Computed values

1. bixbyite scandium(III) oxide, Mg(Sc)-H(i) pair, lowest-energy configuration for each charge state: DD-r2SCAN (remark: the pair may not be bound; not checked against measurements) lowest principal value of the elastic dipole tensor for q = -2, EF = E_VBM (positive = expansive) 1.8 eV, second-largest principal value of the elastic dipole tensor Pij at q = -2 with the Fermi level at the valence band edge (positive sign for expansion) 3.6 eV, P_max(q = -2, EF = E_VBM), largest eigenvalue of the elastic dipole tensor (positive = expansion) 5.4 eV
2. hexagonal La2O3 [P-3m1], Al on La's site next to Zr on La's site, in its lowest form at each charge: DFT-r2SCAN (remark: not checked against measurements) lowest principal value of the elastic dipole tensor for q = -1, EF = E_VBM (positive = expansive) -14.2 eV, second-largest principal value of the elastic dipole tensor Pij at q = -1 with the Fermi level at the valence band edge (positive sign for expansion) -8.2 eV, P_max(q = -1, EF = E_VBM), largest eigenvalue of the elastic dipole tensor (positive = expansion) -2.3 eV
3. quartz (silicon(IV) oxide) [P3_221], C(Si)-Mg(Si) pair, lowest-energy configuration for each charge state: DFT-HSE06 (remark: depends on the cell's size; not checked against measurements) algebraically smallest eigenvalue of Pij, the elastic dipole tensor, in the 0 charge state (positive if the crystal expands) -17.3 eV, intermediate eigenvalue of the elastic dipole tensor in charge state 0 (positive for lattice expansion) 4.6 eV, largest eigenvalue of the defect force-dipole tensor at charge 0 (positive when the defect expands the lattice) 9.1 eV
4. GaAs (gallium monoarsenide), Se(As)-V(Ga) pair, lowest-energy configuration for each charge state: DD-r2SCAN (remark: the spin is unsure) algebraically smallest eigenvalue of Pij, the elastic dipole tensor, in the 0 charge state (positive if the crystal expands) -7.2 eV, intermediate eigenvalue of the elastic dipole tensor in charge state 0 (positive for lattice expansion) -7.2 eV, largest eigenvalue of the defect force-dipole tensor at charge 0 (positive when the defect expands the lattice) 0.3 eV